{"compound": "Mo₂Co₃Ag", "space_group": "P6̄m2", "method": "EAM (force field)", "Hill shear modulus [GPa]": 29.99, "modulus of elasticity (Hill average) [GPa]": 83.37, "elastic constant C11 [GPa]": 164.9, "elastic constant C12 [GPa]": 134.5, "elastic constant C13 [GPa]": 79.60, "elastic constant C33 [GPa]": 218.7}
{"compound": "CdZn₂SSe₂", "space_group": "Imm2", "system": "fixed MgZn₂SSe₂ cell", "method": "DFT (LDA)", "computed minimum direct band gap [eV]": 0.900}
{"compound": "SrMgAg₂Zn₂", "space_group": "P3̄m1", "method": "PET-OMat-S (machine-learned potential)", "remark": "without LO-TO splitting", "highest phonon wavenumber at q = 0 (without LO–TO splitting) [1/cm]": 192}
{"compound": "LaAuGe₂", "space_group": "R3̄m", "method": "hybrid DFT (HSE06)", "mean density of states in a window of roughly ±0.2 eV centred on EF [states/eV per atom]": 0.189, "average vF [10⁵ m/s]": 5.991, "Hill shear modulus [GPa]": 30.42, "modulus of elasticity (Hill average) [GPa]": 81.91, "elastic constant C11 [GPa]": 152.7, "elastic constant C12 [GPa]": 70.04}
{"compound": "V₂Tl", "space_group": "I4/mmm", "method": "hybrid DFT (HSE06)", "mean atomic volume [Å³/atom]": 16.1}
{"compound": "MgCd₃S₂Se₂", "space_group": "R3m", "system": "biaxially strained by +1% in the (0001) plane", "method": "hybrid DFT (HSE06)", "remark": "without LO-TO splitting", "highest phonon wavenumber at q = 0 (without LO–TO splitting) [1/cm]": 300}
{"compound": "HfZrMoRh", "space_group": "P4mm", "system": "pressurized to 3 GPa", "method": "DFT (r2SCAN)", "a [angstrom]": 3.272, "cell parameter along the c axis [angstrom]": 6.557, "mass density [g/cm³]": 11.09, "average nearest-neighbour interatomic distance [angstrom]": 2.829, "shortest Zr nearest-neighbour distance [angstrom]": 2.835, "maximum first-shell bond length around zirconium [angstrom]": 2.852}
{"compound": "CuAu-type CuInSe₂", "method": "DFT (r2SCAN)", "energy difference ΔE with respect to the I4̄2d phase [meV atom⁻¹]": 2.94}